Computed values

Crystal  Space group  Case  Theory  Lattice thermal conductivity in its best direction at 300 K by the Boltzmann equation in r2SCAN [W/(m K)]  Mean lattice thermal conductivity with one isotope of each element at 300 K by the Boltzmann equation in r2SCAN [W/(m K)]  Share of the heat-carrying phonons' scattering that is by four-phonon collisions at 300 K by the Boltzmann equation in r2SCAN [%]  Free path beyond which half of the heat is carried at 300 K by the Boltzmann equation in r2SCAN [nm]  Lattice thermal conductivity along a at 300 K by the Boltzmann equation in r2SCAN [W/(m K)]  Lattice thermal conductivity along b at 300 K by the Boltzmann equation in r2SCAN [W/(m K)]
Cs3NbTe4  #62  temperature: 300  r2SCAN+rVV10  0.19  0.18  25.6  2.5  0.17  0.19